Task: estimate the PBE result for CsKNO8I (space group #119) (ε_[110] = +2.4%, uniaxial).
Answer: mean strain normal to the load axis -0.869 %

Q: What does PBEsol give for MoWAl2N4 (space group #156) (ε_[0001] = -1.5%, uniaxial)?
A: The mean strain normal to the load axis is 0.530 %.

Q: What does PBEsol give for Ru3Co6Cu5 (space group #156) (ε_[0001] = +1%, uniaxial)?
A: The mean strain normal to the load axis is -0.226 %.

Q: What does PBEsol give for HgSnN2 (space group R3m) (+1.2% uniaxial strain along [11-20])?
A: The mean strain normal to the load axis is -0.480 %.

Q: What does PBE give for Cs2AgCrCl6 (space group #164) (ε_[11-20] = -2%, uniaxial)?
A: The mean strain normal to the load axis is 0.385 %.

Q: What does PBEsol give for rutile SnO2 (ε_[001] = +0.8%, uniaxial)?
A: The mean strain normal to the load axis is -0.290 %.

Q: What does PBEsol give for Zr3P2S3 (space group #189) (ε_[0001] = -1%, uniaxial)?
A: The mean strain normal to the load axis is 0.124 %.

Q: What does PBEsol give for ScAlO3 (space group #155) (ε_[0001] = +0.5%, uniaxial)?
A: The mean strain normal to the load axis is -0.117 %.